formula	space group	functional	result
trigonal CsAsP2O8	P-3, no. 147	DFT (r2SCAN)	mean Bader charge (Cs) 0.92 e; mean Bader charge (As) 3.06 e; mean Bader charge (P) 3.88 e; mean Bader charge (O) -1.47 e
orthorhombic Ru2HfSc2	Cmmm, no. 65	DFT (r2SCAN)	unscreened plasma energy of free electrons 3.89 eV; least unscreened plasma energy over polarisations 3.31 eV; lowest plasmon 11.95 eV; sunlight absorbed by an opaque piece 48 %; daylight through a 10 nm film 26 %; width of hyperbolic range 0.04 eV